r2SCAN+SOC gives tetragonal LaYBC2 [I4mm] a density of states N(E) averaged over approximately EF ± 0.4 eV of 0.282 states/eV per atom.

vdW-DF3-opt1 predicts that a Cd atom occupying a Nb lattice site in trigonal diniobium carbide [P-3m1] (1/18 substitution) has a density of states N(E) averaged over approximately EF ± 0.4 eV of 0.482 states/eV per atom.

rev-vdW-DF2 predicts that neutral interstitial Zn in tetragonal La2PtZn3Ga4 [P-4m2] (30-atom supercell) has a density of states N(E) averaged over approximately EF ± 0.4 eV of 0.361 states/eV per atom.

HSE06 predicts that a B atom occupying a C lattice site (site 1 of 3) in orthorhombic Y4C5 [Pbam] (1/20 substitution) (remark: doubtful: the cells may differ in a second way, such as a distortion that only some of them made, so their differences needn't come from the stated change) has a density of states N(E) averaged over approximately EF ± 0.4 eV of 0.262 states/eV per atom.

HSE12s gives Mo substituting for Hf (site 2 of 3) in Hf3Ti3C2N4 [P3m1] (1 in 12) a density of states N(E) averaged over approximately EF ± 0.4 eV of 0.238 states/eV per atom.

r2SCAN gives a neutral vacancy on the Nb sublattice in tetragonal Hf4NbC2N3 [I4mm] (50-atom supercell) a density of states N(E) averaged over approximately EF ± 0.4 eV of 0.235 states/eV per atom.

rVV10 predicts that tetragonal Sc4MoAl3 [I4/mmm] has a density of states N(E) averaged over approximately EF ± 0.4 eV of 0.705 states/eV per atom.

HSE06 predicts that a neutral vacancy on the Sc sublattice (site 1 of 2) in hexagonal Sc4GaC2Bi [P-6m2] (32-atom supercell) has a density of states N(E) averaged over approximately EF ± 0.4 eV of 0.319 states/eV per atom.

PBEsol gives Ni substituting for Ge in TaGe2 [P3212] (1 in 18) (remark: doubtful: the average over energy may be far from the value at the Fermi level itself, and can even change the other way) a density of states N(E) averaged over approximately EF ± 0.4 eV of 0.341 states/eV per atom.

rVV10 gives monoclinic Nb2Sn4S6Se5Cl [Cm] (close dopant pair) (remark: doubtful: the average over energy may be far from the value at the Fermi level itself, and can even change the other way) a density of states N(E) averaged over approximately EF ± 0.4 eV of 0.228 states/eV per atom.

rev-vdW-DF2 gives a Pb atom occupying a Mg lattice site (13-fold site) in trigonal Mg6PtGa2 [P31m] (1/36 substitution) a density of states N(E) averaged over approximately EF ± 0.4 eV of 0.343 states/eV per atom.

PBEsol predicts that a Pt atom occupying an Ir lattice site (site 2 of 2) in tetragonal WFeIr6 [P4/mmm] (1/24 substitution) has a density of states N(E) averaged over approximately EF ± 0.4 eV of 0.699 states/eV per atom, a cell spin magnetic moment of 0.000 μB and a largest single-site spin moment (m_max) of 2.973 μB.

HSE06 predicts that a Ge atom occupying an Al lattice site in hexagonal Mg6ZnAl [P-6m2] (1/6 substitution) has a density of states N(E) averaged over approximately EF ± 0.4 eV of 0.319 states/eV per atom.

PBEsol gives a Mn atom occupying a Nb lattice site in trigonal Ti2NbRu6Al3 [P-3m1] (1/4 substitution) a density of states N(E) averaged over approximately EF ± 0.4 eV of 0.723 states/eV per atom, a spin polarization P close to the Fermi level of 0.09 % and a largest single-site spin moment (m_max) of 2.527 μB.

HSE06 gives neutral H at an interstitial site in NbO-type tungsten mononitride (48-atom supercell) a density of states N(E) averaged over approximately EF ± 0.4 eV of 0.206 states/eV per atom.

GAM predicts that rhombohedral tin sesquiselenide [R-3m] has a density of states N(E) averaged over approximately EF ± 0.4 eV of 0.434 states/eV per atom.

PBEsol gives a neutral Cr-on-Cu antisite in Zr2CrIr2CuAl2 [P-4m2] (32-atom cell) a density of states N(E) averaged over approximately EF ± 0.4 eV of 0.545 states/eV per atom, a spin polarization P close to the Fermi level of -48.99 %, a cell spin magnetic moment of 10.54 μB and a largest single-site spin moment (m_max) of 3.027 μB.

HSE06 predicts that monoclinic Sc9Hf6As2N10 [Cm] (large pair separation) has a density of states N(E) averaged over approximately EF ± 0.4 eV of 0.253 states/eV per atom.

r2SCAN-L predicts that Hf substituting for Zr in Zr3FeAl3Si2 [P-62m] (11.1% Hf) has a density of states N(E) averaged over approximately EF ± 0.4 eV of 0.636 states/eV per atom.

LDA predicts that Mn substituting for Cu in BaCuSi [P-6m2] (1 in 12) has a density of states N(E) averaged over approximately EF ± 0.4 eV of 0.716 states/eV per atom, a spin polarization P close to the Fermi level of 2.44 %, a cell spin magnetic moment of 4.098 μB and a largest single-site spin moment (m_max) of 3.537 μB.

HSE06 gives cubic MgRhPdGa [F-43m] a density of states N(E) averaged over approximately EF ± 0.4 eV of 0.315 states/eV per atom.

HSE06 gives orthorhombic Sc2IrCrO8 [Cmmm] a density of states N(E) averaged over approximately EF ± 0.4 eV of 0.029 states/eV per atom, a spin polarization P close to the Fermi level of 93.75 % and a largest single-site spin moment (m_max) of 1.203 μB.

HSE06 gives monoclinic V9ZnSi17 [C2] a density of states N(E) averaged over approximately EF ± 0.4 eV of 0.311 states/eV per atom.

rVV10 predicts that a Rh atom occupying a Ta lattice site (site 1 of 2) in 6R-tantalum disulfide (1/8 substitution) has a density of states N(E) averaged over approximately EF ± 0.4 eV of 0.489 states/eV per atom.

LDA gives a Re atom occupying a Mo lattice site in rhombohedral MoNi2Si3 [R3m] (1/4 substitution) a density of states N(E) averaged over approximately EF ± 0.4 eV of 0.496 states/eV per atom.

r2SCAN+SOC predicts that monoclinic Sn2Si6C7Ge [Cm] has a density of states N(E) averaged over approximately EF ± 0.4 eV of 0.061 states/eV per atom.

r2SCAN predicts that neutral interstitial Zn in triclinic SrAu10Zn2 [P-1] (26-atom supercell) has a density of states N(E) averaged over approximately EF ± 0.4 eV of 0.272 states/eV per atom.

PBEsol gives a neutral vacancy on the Mg sublattice in tetragonal MgPd5Zn2 [I4/mmm] (32-atom supercell) a density of states N(E) averaged over approximately EF ± 0.4 eV of 0.530 states/eV per atom.

r2SCAN+SOC predicts that a Ga atom occupying a Zn lattice site (site 2 of 2) in tetragonal TaPt4Zn3 [P4/mmm] (dopant: Ga, 8.33%) has a density of states N(E) averaged over approximately EF ± 0.4 eV of 0.324 states/eV per atom.

vdW-DF-C09 gives a K atom occupying a W lattice site in orthorhombic WAlO4 [Cmmm] (1/4 substitution) a density of states N(E) averaged over approximately EF ± 0.4 eV of 0.059 states/eV per atom.

rev-vdW-DF2 predicts that neutral interstitial Ge in trigonal LaGeI [P-3m1] (24-atom supercell) has a density of states N(E) averaged over approximately EF ± 0.4 eV of 0.297 states/eV per atom.

r2SCAN gives a neutral C vacancy (site 2 of 3) in Ta4V2C3 [P3m1] (36-atom cell) a density of states N(E) averaged over approximately EF ± 0.4 eV of 0.507 states/eV per atom.